First-principles data

crystal; space group; system; theory; remark; A_iso(¹⁷⁷Hf) [MHz]; b(¹⁷⁷Hf) in A∥ = a + 2b [MHz]
monoclinic hafnia; P21/c, #14; interstitial H paired with a vacancy on the O sublattice (H_i–V_O), charge -2, spin 1/2, on the O site with 4 Hf at a mean 2.20 Å, about C1 symmetry, nucleus: Hf with 1 H at 1.96 Å and 6 O at 2.10 to 2.31 Å, 3.22 Å from the atom with the most spin; r2SCAN on HSE06 geometries; "hardly checked against measurements for such a metal; the orbital term is left out, and may be large; the isotropic part lacks core polarization"; 7.23; 5.16